C at the hcp Ru Σ7 (213̄0)[0001] symmetric tilt GB, lowest-energy interstitial site, one solute atom per 0.61 nm² | r²SCAN (remark: this method missed its lab check) | ΔE_seg from a bulk Ru interstitial site (negative = attractive): -1.30 eV